First-principles data

In2 P3 Tl1 (I-4m2, No. 119) was studied in r2SCAN+D3(BJ), where its calculated smallest direct gap equals 0.437 eV.